clean (100)-oriented TiN surface, reaction [C7H8N]* + MoO2Cl2 → Cl* + [C7H8N]MoO2Cl at a full inhibitor layer of p-toluidine (bound by toluidine → C7H8N* + ½ H2; 5.6 per nm²), surface cell area 1.78 nm² by r2SCAN+rVV10 (remark: not checked against measurements; other bonds change too; the top may be a constrained point on the way into the layer) -> transition-state energy (relative to the separated reactants) 4.57 eV
clean Cu(111) surface, reaction Ta(NtBu)(NMe2)3 → Ta(NtBu)(NMe2)2* + NMe2* (Ta(NtBu)(NMe2)3 = (tert-butylimido)tris(dimethylamido)tantalum) at a full inhibitor layer of aniline (bound by aniline → C6H6N* + ½ H2; 5.4 per nm²), less one molecule per cell,, surface cell area 1.48 nm² by rev-vdW-DF2//r2SCAN+rVV10 (remark: not checked against measurements; a surface atom is drawn up, over an unknown barrier; from a constrained structure, not a true saddle; the inhibitors move aside, over an unknown barrier) -> transition-state energy (relative to the separated reactants) 2.39 eV, activation barrier (from the adsorbed state) 2.99 eV, shift of the transition-state energy by the inhibitor (inhibited less uninhibited surface, each at its best site) 3.15 eV
amorphous Al2O3 with 7.2 OH per 100 Å² of surface, reaction Mo(CO)6 → Mo(CO)5* + CO at a full inhibitor layer of octylphosphonic acid (bound by OctPO3H2 → OctPO3H2*; 4.5 per nm²), surface cell area 1.11 nm² by rev-vdW-DF2//r2SCAN+rVV10 (remark: not checked against measurements; a structure isn't fully relaxed; from a constrained structure, not a true saddle; one patch of a glass that a learned potential made; the reference layer relaxed to a lower form; the slab has a lower form) -> transition-state energy (relative to the separated reactants) 6.53 eV, activation barrier (from the adsorbed state) 6.97 eV
bare W(110), reaction Mo(MeCp)(CO)2(NO) → O* + C8H7MoNO2* (Mo(MeCp)(CO)2(NO) = dicarbonyl(methylcyclopentadienyl)(nitrosyl)molybdenum) at a full inhibitor layer of butanethiol (bound by BuSH → C4H9S* + ½ H2; 6.1 per nm²), 1.48 nm² cell by rev-vdW-DF2//r2SCAN+rVV10 (remark: not checked against measurements; a structure isn't fully relaxed; from a constrained structure, not a true saddle; the inhibitors move aside, over an unknown barrier) -> transition-state energy (relative to the separated reactants) 4.88 eV, activation barrier (from the adsorbed state) 5.25 eV
clean Rh(111) surface, reaction [C6H6N]* + Ru(tmm)(CO)3 → [C6H6N]Ru(tmm)(CO)2* + CO (Ru(tmm)(CO)3 = tricarbonyl(trimethylenemethane)ruthenium) at a full inhibitor layer of aniline (bound by aniline → C6H6N* + ½ H2; 3.0 per nm²), less one molecule per cell,, surface cell area 0.99 nm² by r2SCAN+rVV10 (remark: not checked against measurements; from a constrained structure, not a true saddle; r2SCAN+rVV10's magnetism here may be an artefact) -> transition-state energy (relative to the separated reactants) -0.45 eV, activation barrier (from the adsorbed state) 0.39 eV
amorphous SiO2 with 4.1 OH per 100 Å² of surface, reaction O-[C3H9Si]* + SiH2I2 → O-SiH2I* + [C3H9Si]I at a full inhibitor layer of (dimethylamino)trimethylsilane (bound by SiMe3(NMe2) + H* → SiC3H9* + C2H7N; 2.8 per nm²), less one molecule per cell,, surface cell area 1.45 nm² by optB88-vdW//r2SCAN+rVV10 (remark: not checked against measurements; one patch of a glass that a learned potential made; the slab has a lower form) -> transition-state energy (relative to the separated reactants) 1.63 eV, activation barrier (from the adsorbed state) 2.31 eV, reaction energy (from the separated reactants to the adsorbed products) -0.27 eV, reaction energy (from the separated reactants to the separated products) 0.14 eV
bare Mo(110), reaction MoF6 → MoF5* + F* at a full inhibitor layer of acetic acid (bound by AcOH → C2H3O* + O* + ½ H2; 3.9 per nm²), 1.54 nm² cell by rev-vdW-DF2//r2SCAN+rVV10 (remark: not checked against measurements; from a constrained structure, not a true saddle) -> transition-state energy (relative to the separated reactants) -0.70 eV, shift of the transition-state energy by the inhibitor (inhibited less uninhibited surface, each at its best site) 1.85 eV
model Ru native oxide: disordered RuO2 overlayer on Ru(0001), 3.8 OH per nm², reaction Mo(NMe2)4 → C8H23MoN4* + H* (by C-H scission; Mo(NMe2)4 = tetrakis(dimethylamido)molybdenum), surface cell area 1.57 nm² by RPBE//r2SCAN+rVV10 (remark: r2SCAN+rVV10 missed its lab check on barriers; its electronic state is in doubt; one patch of a glass that a learned potential made) -> transition-state energy (relative to the separated reactants) 0.59 eV
AlN(0001), with NH2 on three in four of the top Al atoms and NH3 on the rest, carrying the product of N-H* + Ru(cymene)(chd) → N-Ru(cymene)(chd·H)*, reaction Ru(cymene)(chd·H)* + H2 → Ru(chd·H)(H2)* + cymene (with the co-reactant's H-H bond parted), surface cell area 1.00 nm² by HSE06-D3(BJ)//r2SCAN+rVV10 (remark: not checked against measurements; a lower path may exist; crowded by its periodic images; the ligand could probably leave far faster unaided; the polar slab has an unscreened field; the precursor's own reaction is doubtful; the reference surface relaxed to a lower form) -> transition-state energy (relative to the separated reactants) -0.10 eV
non-crystalline HfO2 with an areal fluorine density of 6.7 atoms nm⁻², reaction F* + HfCl4 → Cl* + HfFCl3 at a full inhibitor layer of aniline (bound by aniline → aniline*; 3.3 per nm²), less one molecule per cell,, surface cell area 1.19 nm² by rev-vdW-DF2//r2SCAN+rVV10 (remark: not checked against measurements; one patch of a glass that a learned potential made; the slab has a lower form) -> transition-state energy (relative to the separated reactants) -0.99 eV, activation barrier (from the adsorbed state) 0.03 eV, shift of the transition-state energy by the inhibitor (inhibited less uninhibited surface, each at its best site) -0.16 eV, reaction energy (from the separated reactants to the adsorbed products) -1.82 eV, reaction energy (from the separated reactants to the separated products) -0.11 eV
amorphous MoO3 with 4.1 OH per nm² (a model of molybdenum's native oxide), carrying the product of O-H* + MoCl5 → O-MoCl4* + HCl (with that O pulled off the surface), reaction MoOCl4* + H2 → MoHCl4(OH)*, surface cell area 1.46 nm² by optB88-vdW//r2SCAN+rVV10 (remark: not checked against measurements; from a constrained structure, not a true saddle; one patch of a glass that a learned potential made; the precursor's own reaction is doubtful) -> transition-state energy (relative to the separated reactants) 2.16 eV
hydroxylated hexagonal La2O3(0001), with 10.0 OH per nm², reaction [C4H9S]* + Ru(EtCp)2 → EtCp* + [C4H9S]Ru(EtCp) (Ru(EtCp)2 = bis(ethylcyclopentadienyl)ruthenium) at a full inhibitor layer of butanethiol (bound by BuSH + OH* → C4H9S* + H2O; 5.8 per nm²), 1.20 nm² cell by HSE06-D3(BJ)//r2SCAN+rVV10 (remark: not checked against measurements; from a constrained structure, not a true saddle; the slab has a lower form; the surface has many forms, and lower ones may exist) -> transition-state energy (relative to the separated reactants) 10.34 eV
non-crystalline Si3N4 with 4.3 surface NH2 and 4.3 surface NH per square nanometer, reaction Mo(CO)6 → Mo(CO)5* + CO at a full inhibitor layer of octylphosphonic acid (bound by OctPO3H2 + NH2* → PC8H18O3* + NH3; 4.3 per nm²), less one molecule per cell,, surface cell area 1.16 nm² by rev-vdW-DF2//r2SCAN+rVV10 (remark: not checked against measurements; a structure isn't fully relaxed; from a constrained structure, not a true saddle; its edge-sharing tetrahedra may be unusually reactive; one patch of a glass that a learned potential made; the reference layer relaxed to a lower form; the slab has a lower form) -> transition-state energy (relative to the separated reactants) 5.56 eV, activation barrier (from the adsorbed state) 5.99 eV, shift of the transition-state energy by the inhibitor (inhibited less uninhibited surface, each at its best site) 4.89 eV
Si(100)-(2×1), with one OH and one H on each dimer, and every OH on the same side of the row, reaction Si-H* + Ru(tmm)(CO)3 → Si-Ru(CO)3(tmm·H)* (Ru(tmm)(CO)3 = tricarbonyl(trimethylenemethane)ruthenium) at a full inhibitor layer of (dimethylamino)trimethylsilane (bound by SiMe3(NMe2) + H* → SiC3H9* + C2H7N; 3.4 per nm²), 1.18 nm² cell by optB88-vdW//r2SCAN+rVV10 (remark: not checked against measurements; a surface atom is drawn up, over an unknown barrier; an electron may have moved between the precursor and the surface; from a constrained structure, not a true saddle; its electronic state is in doubt; other bonds change too) -> transition-state energy (relative to the separated reactants) 5.46 eV, activation barrier (from the adsorbed state) 6.01 eV, shift of the transition-state energy by the inhibitor (inhibited less uninhibited surface, each at its best site) 4.46 eV
bare Ru(0001), reaction NiCp2 → Ni(C5H5)* + C5H5* (NiCp2 = bis(cyclopentadienyl)nickel) at a full inhibitor layer of (dimethylamino)trimethylsilane (bound by SiMe3(NMe2) → SiC5H14N* + ½ H2; 1.9 per nm²), 1.57 nm² cell by r2SCAN+rVV10 (remark: not checked against measurements; from a constrained structure, not a true saddle; the inhibitors move aside, over an unknown barrier; the top may be a constrained point on the way into the layer) -> transition-state energy (relative to the separated reactants) 0.23 eV, shift of the transition-state energy by the inhibitor (inhibited less uninhibited surface, each at its best site) 3.76 eV
clean (100)-oriented TiC surface, reaction [C4H9S]* + Ru(EtCp)2 → EtCp* + [C4H9S]Ru(EtCp) (Ru(EtCp)2 = bis(ethylcyclopentadienyl)ruthenium) at a full inhibitor layer of butanethiol (bound by BuSH → C4H9S* + H*; 2.5 per nm²), surface cell area 1.21 nm² by rev-vdW-DF2//r2SCAN+rVV10 (remark: not checked against measurements; from a constrained structure, not a true saddle) -> transition-state energy (relative to the separated reactants) 2.45 eV, activation barrier (from the adsorbed state) 3.38 eV
clean Pt(111) surface, reaction MoO2Cl2 → MoO2Cl* + Cl* at a full inhibitor layer of butylphosphonic acid (bound by BuPO3H2 → PC4H10O3* + ½ H2; 4.8 per nm²), less one molecule per cell,, surface cell area 1.67 nm² by optB88-vdW//r2SCAN+rVV10 (remark: not checked against measurements; an unconfirmed saddle; the reference layer relaxed to a lower form) -> transition-state energy (relative to the separated reactants) -1.00 eV, activation barrier (from the adsorbed state) 0.84 eV, shift of the transition-state energy by the inhibitor (inhibited less uninhibited surface, each at its best site) 0.11 eV